First-principles data

PET-MAD-S 1.6 (machine-learned potential) run on PdAu (space group Pm-3m, no. 221) finished: enthalpy of mixing ΔH_mix with respect to pure Im-3m gold and Im-3m palladium = -95.21 meV atom⁻¹